Q: What does r2SCAN with semicore states give for a Ga atom (bonded to 5 O at 1.85 to 2.03 Å) in amorphous In-Ga oxide (In:Ga = 3:1) (defect-free, quenched sample 4) (remark: such values missed their lab check; a learned potential made the glass; the sign means little, as η is near 1)?
A: The ⁷¹Ga NMR quadrupolar coupling parameter C_Q is -6.4 MHz.

Task: estimate the PBE0-D3(BJ)/SMD//B3LYP-D4 with 12 explicit outer waters result for the aqueous equilibrium [Ce(H2O)9]⁴⁺ + NH3 ⇌ [Ce(NH3)(H2O)8]⁴⁺ + H2O (remark: the same calculation in ωB97M-V/SMD missed its lab check; the method's mean absolute error on like measurements is 2.2 log units).
Answer: log K for binding at 25 °C 1.5